First-principles data

[r²SCAN+rVV10] Se4VW [P-6m2]: elongation of the equilibrium crystal shape = 1, flatness of the Wulff polyhedron = 5.24, percentage of total facet area from the dominant form in the equilibrium morphology = 66 %, Wulff-averaged surface energy = 0.44 J m⁻², ΔEf (5 nm particle) = -0.624 eV atom⁻¹, sphericity of the equilibrium crystal shape = 0.62